Compound; Space group; Case; Theory; Remark; Electronic density of states near the Fermi level (within about 0.4 eV) [states/eV per atom]
Cr3Si-type Mo3Pt; -; Li(Mo) defect, 1 in 24; optPBE-vdW; -; 1.028
RuZnSn4; I4/mcm; Mn substituting for Ru, 1 in 4; HSE; doubtful: the k-mesh, or the interpolation on it, may be too coarse; 0.134
trigonal Y2Pt3PdGa2; P3m1; -; DFT-LDA; -; 0.483
monoclinic WMo2Ge3Si3; Cm; vanadium-for-Mo substitution (next to 6 Ge and 4 Si), 1 in 6; HSE12s; -; 0.172
Ni3Cu2Al3; P-1; -; HSE; -; 0.303
rhombohedral Nb5C4N; R-3m; S(N) defect, 1 in 4; HSE; -; 0.292
hexagonal Mo2AsP; P-6m2; Mo(As)^0 defect, 36-atom cell; GGA-PBEsol; -; 0.463
D022 TaAl3; I4/mmm; -; r²SCAN; -; 0.158